We ran r2SCAN+D4 on Ca$_{3}$SbBrCl$_{2}$ (P4/mmm) (remark: doubtful) and found that its birefringence (extraordinary less ordinary index) is -0.047.
We ran MACE-MPA-0 (machine-learned potential) on TiMnRhGe (F-43m) (ε$_{biax}$ = +1.6% in the (001) plane) and found that its energy relative to the unstrained cell is 4.437 meV/atom and its mean in-plane stress, positive in tension is 3.134 GPa.
When BeZnCd$_{4}$Se$_{6}$ (Cm) is calculated with HSE12s+SOC, the computed band gap is 2.0 eV.
When InAl2P2As (Imm2) is calculated with SCAN+rVV10, the volume is 23 Å³/atom.
We ran HSE06 on ZrAuGa2 (P4/mmm) and found that its volume is 18 Å³/atom.
When lead dibromide (Pnma) (fixed PbCl$_{2}$ cell) is calculated with vdW-DF3-opt1, the computed band gap is 2.8 eV.
We ran WC on Ga$_{2}$S$_{2}$Te (I4$_{1}$md) and found that its computed smallest direct gap is 2.081 eV.
We ran PBEsol on Ta2O5 (Cmmm) (+1.5% shear strain between [001] and [100]) and found that its lowest optical phonon at the zone centre (negative if imaginary) is 12.30 cm⁻¹, its mean electronic relative permittivity is 5.514 and its long-wavelength refractive index (mean over directions) is 2.348. In experiments on unstrained Ta2O5 (phase not stated), the electronic permittivity is 4.8 and the refractive index is 2.27 (at 488 nm).
When Ru$_{3}$Sb (P6$_{3}$/mmc) is calculated with SevenNet-0 (machine-learned potential), the elastic constant C44 is 18.53 GPa, the Poisson's ratio (Hill average) is 0.428, the longitudinal speed of sound in a polycrystal is 4.722 km/s, the transverse speed of sound in a polycrystal is 1.673 km/s and the elastic Debye temperature is 225.9 K.
We ran r2SCAN on Cs$_{2}$HgGeSe$_{4}$ (I-42m) and found that its density is 5.341 g/cm³, its mean distance to the nearest neighbour is 2.728 Å, its lattice constant a is 8.634 Å, its lattice constant c is 7.130 Å and its mean distance from Cs to its 14 nearest neighbours is 3.883 Å.
When Ti$_{3}$W (Immm) is calculated with PBEsol, the volume is 16 Å³/atom.
When ZnZrTa (Cmme) is calculated with HSE06, the density of states within about 0.2 eV of the Fermi level is 0.683 states/eV per atom.
We ran optB88-vdW on Cu2In (Fd-3m) and found that its density of states within about 0.2 eV of the Fermi level is 0.263 states/eV per atom.
When CmNi2 (Fd-3m) is calculated with PBEsol (remark: not the ground state), the bulk modulus is 139 GPa.
When SnSi$_{3}$CGe$_{3}$ (Pmm2) is calculated with HSE06, the electron effective mass is 0.27 m_e.
When Ca2Co3Pt (R-3m) is calculated with PBEsol, the elastic constant C13 is 74.14 GPa, the elastic constant C33 is 177.4 GPa, the elastic constant C44 is 47.47 GPa, the largest spin moment on one atom is 1.452 μB, the Poisson's ratio (Hill average) is 0.315 and the longitudinal speed of sound in a polycrystal is 4.692 km/s.
We ran PBEsol on NaFeTiS$_{4}$ (Cm) (under 2.5 GPa) and found that its magnetic moment is 0.1 μB/atom.
When Au3Zn (I4/mmm) is calculated with PET-OMAD-S (machine-learned potential) (remark: without LO-TO splitting), the highest zone-center phonon is 151 cm-1.
We ran PET-MAD-S 1.6 (machine-learned potential) on InTiZnGa (Pmmm) and found that its formation energy is -0.3 eV/atom.
When SrPd$_{2}$In (R-3m) is calculated with r2SCAN, the density of states within about 0.2 eV of the Fermi level is 0.470 states/eV per atom, the mean Fermi velocity is 7.106 10⁵ m/s, the Drude plasma energy (mean over directions) is 6.117 eV, the Drude plasma energy (in the basal plane) is 6.945 eV, the Drude plasma energy (along c) is 3.974 eV and the resistivity times mean free path, ρλ (mean over directions) is 11.81 10⁻¹⁶ Ω m².
When SnC$_{7}$Si$_{4}$ (P1) is calculated with r2SCAN, the computed band gap is 0.0 eV.
We ran r2SCAN on ordered Ge$_{0.125}$Si$_{0.875}$C (F-43m) and found that its volume is 11 Å³/atom.
We ran MACE-MPA-0 (machine-learned potential) on Ca$_{2}$Sn$_{3}$Al (Cm) (fixed Ca$_{2}$Ga$_{3}$Al cell) and found that its lowest optical phonon at the zone centre (negative if imaginary) is 41.54 cm⁻¹.
When CsNO3 (Pmmn) (-1% biaxial strain in the (100) plane) is calculated with r2SCAN, the energy relative to the unstrained cell is 0.630 meV/atom and the mean in-plane stress, positive in tension is -0.585 GPa.
When Ti2S3Se (C2/m) (on the lattice of Zr2S3Se) is calculated with r2SCAN+D3(BJ), the lowest optical phonon at the zone centre (negative if imaginary) is -87.66 cm⁻¹.
We ran HSE06 on Ge4TeSeS4 (P1) (remark: doubtful: it relaxed to a cell whose proportions differ from the given one's by over 8%) and found that its computed band gap is 2.5 eV.
When Sc$_{3}$RuGaAl$_{2}$Ge$_{2}$ (Amm2) is calculated with PET-OMat-S (machine-learned potential), the volume is 18 Å³/atom.
When Nb$_{5}$Pt (Cmmm) is calculated with PBEsol, the formation energy is -0.3 eV/atom.
We ran PBEsol on orthorhombic perovskite lanthanum indate (uniaxial strain ∥ [100]: -2.25%, transverse dimensions constant) and found that its lowest optical phonon at the zone centre (negative if imaginary) is 67.68 cm⁻¹, its mean electronic relative permittivity is 4.911 and its long-wavelength refractive index (mean over directions) is 2.216.
We ran PET-OMAD-S (machine-learned potential) on Hf2MoSiC4 (P3m1) (+1.5% uniaxial strain along [1-100]) and found that its lowest optical phonon at the zone centre (negative if imaginary) is 48.14 cm⁻¹.
When SrGaAlTe2S2 (Pnc2) is calculated with PBEsol, the formation energy is -1.0 eV/atom.
We ran PBEsol on Ru3Zn (Pmmm) and found that its formation energy is 0.1 eV/atom.